PdSeO3 [P21/m], holes
functional: HSE06+SOC
Seebeck coefficient at 300 K (doping 1e+18 per cm³): 616 μV/K
Seebeck coefficient at 300 K (doping 1e+19 per cm³): 419 μV/K
Seebeck coefficient at 300 K (doping 1e+20 per cm³): 228 μV/K
Seebeck coefficient at 300 K (doping 1e+21 per cm³): 78 μV/K

Ag3MoO3F3 [R3], holes
functional: HSE06+SOC
Seebeck coefficient at 300 K (doping 1e+18 per cm³): 702 μV/K
Seebeck coefficient at 300 K (doping 1e+19 per cm³): 504 μV/K
Seebeck coefficient at 300 K (doping 1e+20 per cm³): 306 μV/K
Seebeck coefficient at 300 K (doping 1e+21 per cm³): 125 μV/K

orthorhombic CsPS4Sn [Pnma, #62], n-type conduction
functional: r²SCAN+SOC
Seebeck coefficient at 300 K (doping 1e+18 per cm³): -613 μV/K
Seebeck coefficient at 300 K (doping 1e+19 per cm³): -416 μV/K
Seebeck coefficient at 300 K (doping 1e+20 per cm³): -221 μV/K
Seebeck coefficient at 300 K (doping 1e+21 per cm³): -44 μV/K

chalcopyrite CdSnAs2 [I-42d], holes
functional: HSE06+SOC
Seebeck coefficient at 300 K (doping 1e+18 per cm³): 369 μV/K
Seebeck coefficient at 300 K (doping 1e+19 per cm³): 204 μV/K
Seebeck coefficient at 300 K (doping 1e+20 per cm³): 92 μV/K
Seebeck coefficient at 300 K (doping 1e+21 per cm³): 38 μV/K